amorphous SiO2 with 4.1 OH/nm², reaction O-H* + MoCl5 → O-MoCl4* + HCl, lateral cell area: 1.45 nm²
functional: r2SCAN+rVV10
remark: one patch of a glass that a learned potential made; the slab has a lower form
r(Mo–O) for the bond formed, product structure: 1.93 Å